DFT (r2SCAN) run on a-InGaZnO4 model prepared by cooling at 270 K/ps, O atom (bonded to 3 Zn; to 4 Zn without the defect; 2.85 Å from the defect) at interstitial H (charge +1; as a hydroxyl; nearest metals Zn at 2.4 Å, Zn at 2.5 Å, Zn at 2.6 Å, Ga at 2.6 Å and In at 2.6 Å) (remark: not checked against measurements; a learned potential made the glass; without the cell's charged background, about 0.2 eV higher per unit of positive charge; with the core hole its sign may differ) finished: initial-state O 1s core-level binding energy shift relative to the O average in the defect-free film = -0.33 eV, O 1s binding energy shift without final-state effects, relative to the same atom in the absence of the defect = -0.78 eV